Computed values

Formula  System  Theory  Remark  Result
SiH₂I₂ on hydroxylated monoclinic ZrO₂(1̄11) with 4.5 bridging OH per nm²  molecular adsorption, coverage 0.75 nm⁻²  ωB97M-V//r2SCAN+rVV10  not checked against measurements; at best metastable, as a reacted form is lower in r2SCAN+rVV10; a bond of the surface opens  adsorption energy (negative if bound) -2.08 eV
fluorinated (1̄11) facet of m-HfO₂ (θ_F = 18.3 nm⁻²)  surface Hf atom (bonded to 3 O and 4 F, and to S of the adsorbate; 2.1 Å below the adsorbate-free surface's top heavy atom) beside intact adsorbed EtSH, surface coverage 0.76 nm⁻²  r2SCAN ΔSCF on r2SCAN+rVV10 geometries  its lab check passed, but had no case like this; the surface is metastable, as it has a lower form; its calibration, in a metal, may not carry over; a bond of the surface opens; less sure for a transition metal in a compound  Hf 4f7/2 binding energy (referenced to the vacuum level of the adsorbate-free surface, calibrated to one measured line) 24.65 eV